First-principles data

- a free-standing (0001) film of 7 cation layers cut from wurtzite (P63mc) ZnO, 2×2 cell, with 2 × (OH⁻ added on the positive face and H⁺ added on the negative face), doped with 1 Ga for Zn and 1 N for O per 36 Å² cell, dopants in the middle layers: PBEsol on r2SCAN+rVV10 geometries (remark: not checked against measurements) solution energy (taking up β-Ga2O3 and NH3 and giving off wurtzite ZnO and H2O) 1.179 eV per Ga
- free-standing Hf0.5Zr0.5O2 slab (parent phase: polar orthorhombic Pca21, orientation: (100), cation layers: 6), polarization along c, Hf and Zr in alternating planes, 1×2 cell, clean surfaces, 2 Ga substituting for Hf and 1 O vacancy per 51 Å² cell, dopants in the central layers: r2SCAN on r2SCAN+rVV10 geometries (remark: not checked against measurements; the doped film is only metastable) dopant solution energy per Ga atom, β-Ga2O3 consumed and monoclinic HfO2 released 1.048 eV per Ga
- freestanding anatase (I41/amd) TiO2 (101) slab with 6 cation layers, 2×1 in-plane supercell, bare slab, 2 Ga replacing Ti plus 1 O vacancy in a 39 Å² cell, dopants in the topmost cation layer: LDA on r2SCAN+rVV10 geometries (remark: not checked against measurements) solution energy (taking up β-Ga2O3 and giving off rutile TiO2) 0.584 eV per Ga, doping-induced change in the vacuum level difference (dopant-side surface minus opposite surface) -0.43 eV